Computed values

Crystal, System, Method, Remark, ¹⁷O a_iso [MHz], ¹⁷O hyperfine principal value (smallest in magnitude) [MHz], Intermediate-magnitude principal value of the ¹⁷O hyperfine tensor [MHz], Principal ¹⁷O HFCC (largest in magnitude) [MHz]
amorphous InGaZnO4 of low density (4.75 g/cm³), "O atom (neighbours Zn at 1.86 Å (which has 3 O), Zn at 1.95 Å (4 O), In at 2.05 Å (5 O); 2.68 Å from the defect) at interstitial H (charge 0; as H on metal; nearest metals Zn at 1.6 Å, In at 2.1 Å, Zn at 3.2 Å, In at 3.5 Å and Ga at 3.6 Å)", LAK on r2SCAN geometries, a learned potential made the glass; the structure isn't a minimum in HSE06; this form is never the stable one in HSE06, -29.1, -4.8, -5.6, -76.9